α-cristobalite SiO2(101) with 4.9 single silanols per nm², band of the free O-H stretch of weakly hydrogen-bonded OH2 bonded to Y (one mode per cell) at the reacting site after the step Y-O-H* + HfCl4 → Y-O-HfCl3* + HCl (earlier: YCp3 binds at O-H and loses Cp as CpH, then H2O replaces the grafted group's Cp with OH, releasing CpH (twice)), 1.6 nm² cell
functional: r2SCAN+rVV10
remark: one OH had gained or lost an atom beforehand, which the equation doesn't show; the product may have lower forms
average interatomic distance in the bonds that stretch: 0.966 Å
Cartesian interatomic force constant along the bond: 47.8 eV/Å²